First-principles data

The recoil ejection of O from the surface of bare anatase TiO2(101) (kicked atom O, the highest in the slab, with 2 O-Ti bonds to the surface, launched at 25° to the outward surface normal, azimuth random among open directions, cell area 1.16 nm², 0 K) was studied in r2SCAN molecular dynamics (remark: not checked against measurements), where its threshold recoil energy equals 9.28 eV and its ratio of the threshold recoil energy to the frozen-atom removal energy equals 1.09.

Within r2SCAN, an O atom (bonded to 3 In and 1 Ga at 2.09 to 2.27 Å) in amorphous In-Ga oxide (In:Ga = 2:1) (defect-free, quenched sample 5) (remark: such values missed their lab check; a learned potential made the glass) is found to have a quadrupole coupling C_Q of ¹⁷O of 2.53 MHz and a field-gradient asymmetry η of 0.52.

Within r2SCAN, an O atom (bonded to 4 In and 1 Zn at 2.17 to 2.51 Å) in non-crystalline In–Ga–Zn oxide with [In]:[Ga]:[Zn] = 5:1:3 (defect-free quenched configuration #5) (remark: such values missed their lab check; a learned potential made the glass; the sign means little, as η is near 1) is found to have a quadrupole coupling C_Q of ¹⁷O of -1.57 MHz and a field-gradient asymmetry η of 0.99.

Within r2SCAN ΔSCF on HSE06 geometries, an O atom (bonded to 2 Si at 1.60 to 1.62 Å with an angle of 123°; 5.4 Å from the defect's centre; 3.3 Å into the amorphous SiO2 from the other interface) at interstitial H (charge -1; 3.5 Å into the amorphous SiO2 from the interface) in a stack of nitrided SiO2 on 4H-SiC(11-20) (remark: atoms' shifts narrowly missed their lab check; one small model of the interface) is found to have a core-level O 1s binding-energy shift (relative to the mean line inside the amorphous SiO2 without the defect) of -0.71 eV.

a lone O ad-atom on W(211) was studied in r2SCAN+rVV10 (remark: not checked against measurements; the program warned about an electronic state; the slab's magnetism may be an artefact), where its adsorption energy from the free atom (negative if bound) equals -7.631 eV.

Within r2SCAN+rVV10//rev-vdW-DF2, the surface reaction HCOOH_ads → HCOO_ads + H_ads on Mo(110) with 2.9 × 10¹⁴ cm⁻² of preadsorbed (CH3)3CN (supercell area of 1.75 nm²) (remark: the same calculation in rev-vdW-DF2 missed its lab check on clean surfaces' barriers; any barrier to entering the layer is left out) is found to have an energy of the transition state relative to the gas-phase reactant of -1.12 eV.

F on O's site next to Sn on Zn's site in wurtzite ZnO (P63mc) (in its lowest form at each charge) was studied in HSE06 (remark: the pair may not be bound; not checked against measurements), where its change in formation energy at a hydrostatic volume change of -1.5% (charge +3, Fermi level at the valence band top) equals 322 meV, its change in formation energy at a hydrostatic volume change of +1.5% (charge +3, Fermi level at the valence band top) equals -323 meV, its change in formation energy at -2% biaxial strain in the (001) plane (charge +3, Fermi level at the valence band top) equals 598 meV, its change in formation energy at +2% biaxial strain in the (001) plane (charge +3, Fermi level at the valence band top) equals -642 meV, its change in formation energy at -1% strain under uniaxial stress along [100] in the most favourable orientation (charge +3, Fermi level at the valence band top) equals 135 meV and its change in formation energy at +1% strain under uniaxial stress along [100] in the most favourable orientation (charge +3, Fermi level at the valence band top) equals -43 meV.

hydrogen-occupied oxygen vacancy (one H) in a-In-Ga-Sn-O, metal atomic ratio In:Ga:Sn = 1:1:1 (averaged over sites) was studied in HSE06 (remark: a learned potential made the glass; not checked against measurements; the RPA puts such levels lower in energy; some of its traps are shallow in r2SCAN, and may ionise in a larger cell; at some sites another trap is over 1 eV lower), where its transition level below conduction band (+1/-1) equals -0.74 eV and its transition level below conduction band (+1/-1, after any downhill hop at each charge) equals -0.88 eV.

N substituting for O near the a-HfO2/a-InGa3Zn2O8 interface (at a depth of 0.6 Å in amorphous InGa3Zn2O8 from interface 1, with 1 Ga, 1 Hf and 1 Zn nearest neighbors) was studied in HSE06 (remark: one site in one model; the glass itself may hold the carrier; includes a wider rearrangement of the stack; not converged with the cell's size; this method missed its lab check), where its transition level above valence band of amorphous InGa3Zn2O8 (+3/+2) equals 2.46 eV, its transition level below conduction band of amorphous InGa3Zn2O8 (+3/+2) equals 0.40 eV, its transition level above valence band of amorphous HfO2 (+3/+2) equals 1.92 eV, its transition level below conduction band of amorphous HfO2 (+3/+2) equals 3.63 eV, its transition level above valence band of amorphous InGa3Zn2O8 (+2/+1) equals 2.74 eV and its transition level below conduction band of amorphous InGa3Zn2O8 (+2/+1) equals 0.12 eV.

Au on Si's site next to interstitial Cr in diamond cubic Si (Fd-3m) (charge -1, spin 2, about Cs symmetry, nucleus: Si with 4 Si at 2.32 to 2.44 Å and 1 Cr at 2.49 Å, 2.49 Å from the atom with the most spin, mean of 2 alike) was studied in HSE06 (remark: sensitive to the k-mesh; the isotropic part lacks core polarization), where its isotropic ²⁹Si hyperfine coupling a equals 9.15 MHz and its axial ²⁹Si hyperfine coupling b (A∥ = a + 2b) equals 1.14 MHz.

Within optB86b-vdW on r2SCAN geometries, interstitial Pt (Pt_i) diffusion in Pd2 Si1 (P-62m, hexagonal) (remark: not checked against measurements; the whole cell distorts, so it may depend on the cell's size) is found to have a migration barrier (in all three dimensions) of 1.60 eV, a solution energy at the highest saddle (against bulk Pt) of 1.93 eV and a migration barrier as a true interstitial, never resting on a host atom's site of 2.34 eV.

Within r2SCAN, Nb segregated at the Σ5 (210)[001] symmetric tilt grain boundary in fcc Cu (solute at its minimum-energy site, area per solute 0.86 nm²) is found to have a shortest Nb-Cu distance from the solute of 2.54 Å, a Bader charge of the Nb solute of 1.19 e and a Voronoi volume of the Nb solute of 14.2 Å³.

Within r2SCAN, a freestanding 1.13 nm thick membrane with (110) surface orientation, made of Mo1 Si2 (I4/mmm, tetragonal) (5 layers of atoms, upper face decorated with ordered chlorine adatoms at an areal density of 5.6 nm⁻²) is found to have a height of Cl above the film's highest atom of 2.38 Å and a shortest distance from adsorbed Cl to Mo of 2.38 Å.

c-SrTiO3:Ce (Pm-3m) with Ce_Sr on 6.25% of Sr sites, 1.0×10²¹ cm⁻³ (periodically doped with neutral impurities, r2SCAN cell parameters from before doping, excluding SOC) was studied in r2SCAN (remark: not checked against measurements; forms that distort the whole host were lower), where its Fermi level above the conduction band edge (undoped host with as many electrons in rigid bands) equals 0.151 eV and its density of states at the Fermi level (undoped host with as many electrons in rigid bands) equals 1.3e+22 per eV per cm³.

Within r2SCAN+rVV10, a Si dangling bond back-bonded to three Si atoms near the Al2O3/Si(001) interface (0.5 Å into the Si from interface 2, the lower (001) face of Si against Al2O3, total charge 0, reaction: Si-H + H′2 → Si-H′ + HH′) (remark: one path at one site in one model; the same calculation in HSE06 missed its lab check) is found to have an energy of the initial state relative to the neutral passivated site alone and H2 in the gas of -0.04 eV, an energy of the transition state relative to the neutral passivated site alone and H2 in the gas of 2.54 eV and an energy of the final state relative to the neutral passivated site alone and H2 in the gas of 0.07 eV.

Within r2SCAN ΔSCF, a C–C defect pair (C_Si–C_Si) in 4H-SiC (P6_3mc, hexagonal) (4H polytype, charge +2, on the Si site with 4 C at 1.88 to 1.89 Å, atom: Si with 4 C at 1.86 to 1.96 Å, 2.9 Å from the defect) (remark: such values missed their lab check; the frozen core may make Si's shifts 10 to 20% too large) is found to have a core-level Si 2p binding-energy shift (relative to the same site in the perfect crystal) of 0.85 eV, a core-level Si 2p binding-energy shift (relative to the mean over Si's sites in the perfect crystal) of 0.83 eV, an initial-state part of the Si 2p shift (relative to the same site in the perfect crystal) of 0.93 eV and a final-state (screening) part of the Si 2p shift (relative to the same site in the perfect crystal) of -0.08 eV.